formula  symmetry  system  measured  method  remark  result
tetragonal Fe₄Co₃Pd  P4/mmm, tetragonal  -  -  PBE  -  density of states within about 0.2 eV of the Fermi level 0.689 states/eV per atom; spin polarisation near the Fermi level -59.19 %; largest spin moment on one atom 2.844 μB
hexagonal Cu₇Al₂Ga₂  P6̄m2, hexagonal  -  -  PBE  -  density of states within about 0.4 eV of the Fermi level 0.224 states/eV per atom
triclinic Ag₂Ni₅Ge₄O₁₄  P1̄, triclinic  -  -  PBE+U  -  formation energy -1.48 eV per atom
rock salt SrSe  Fm3̄m, cubic  -  band gap 3.81 eV (NaCl type, single crystal, 2 K, indirect, X conduction band to Γ valence band)  GW (G0W0 from PBEsol)  -  theoretical band gap 3.59 eV
monoclinic Hf₅Zr₂C₇  C2/m, monoclinic  -2% biaxial strain in the (100) plane  -  PBEsol  -  theoretical band gap 0.00 eV
Al3B5N8  Pmm2  -  -  rev-vdW-DF2  -  lattice constant a 5.451 Å; lattice constant b 6.549 Å; lattice constant c 4.829 Å; density 2.380 g/cm³; mean distance to the nearest neighbour 1.516 Å
NdFeO3  Pm-3m  at 10 GPa  -  PBE  not the ground state  magnetic moment 0.63 μB per atom
alpha-CsPbI3  Pm-3m  -  -  GW (G0W0 from LDA)  -  theoretical smallest direct gap 1.986 eV
W  -  -  a = 3.15 Å (bcc, 298 K), density 19.3 g/cm³ (bcc, wire)  PBEsol  -  lattice constant a 3.155 Å; density 19.45 g/cm³; mean distance to the nearest neighbour 2.732 Å
tetragonal BaFe₂P₂  I4/mmm, tetragonal  -  -  revPBE  -  density of states within about 0.2 eV of the Fermi level 0.547 states/eV per atom
Ba2YTaO6  P4/mmm  +2% uniaxial strain along [110]  -  PBE  doubtful  hole mass (harmonic mean over directions) 0.703 m_e
CdNiSe2  R3m  +1.6% biaxial strain in the (0001) plane  -  PET-OMat-S (machine-learned potential)  -  energy relative to the unstrained cell 3.129 meV/atom; mean in-plane stress, positive in tension 1.307 GPa
monoclinic SnSi₁₁  Cm, monoclinic  -  -  LAK  doubtful: it includes the strain energy of another functional's geometry  formation energy 0.18 eV per atom
monoclinic In₇P₆As  Cm, monoclinic  -  -  GFN1-xTB (tight binding)  -  volume 26.8 Å³ per atom
tetragonal ordered AlAs₀.₅Sb₀.₅  P4̄m2, tetragonal  P222 order  -  PBEsol  -  volume 26.0 Å³ per atom
TaNbP2  Imm2  -  -  RPBE  doubtful: it includes the strain energy of another functional's geometry  formation energy -0.93 eV per atom